DFT results

With rev-vdW-DF2//r2SCAN+rVV10, we obtain for the reaction Si-H* + RuCp2 → Si-Ru(C5H5)* + CpH (RuCp2 = bis(cyclopentadienyl)ruthenium) on α-cristobalite SiO2(101) with 4.9 Si-H per nm² (1.63 nm² cell) (remark: r2SCAN+rVV10 missed its lab check on barriers) an energy barrier with respect to the adsorbed state of 2.32 eV and a ΔE‡ relative to the separated reactants of 1.90 eV.
Calculations on the reaction Ru(tmm)(CO)3 → Ru(tmm)(CO)2* + CO* (Ru(tmm)(CO)3 = tricarbonyl(trimethylenemethane)ruthenium) at a full inhibitor layer of phenol (bound by phenol → C6H5O* + ½ H2; 5.6 per nm²), less one molecule per cell, on pristine (100) surface of TiN (cell footprint 1.78 nm², gas pressure set to 10 Pa) with transition-state theory on r2SCAN+rVV10 (remark: not checked against measurements; from a constrained structure, not a true saddle; with estimated vibrations) yield an Arrhenius parameter E_a for the rate constant from the adsorbed state at 250 °C of 4.24 eV, a base-10 logarithm of the Arrhenius A factor for reaction from the adsorbed precursor state in s⁻¹ at 250 °C of 11.3, a log10 of the rate constant from the adsorbed state in s⁻¹ at 250 °C of -29.5 and a log10 of the reaction probability per surface collision at 250 °C of -40.8.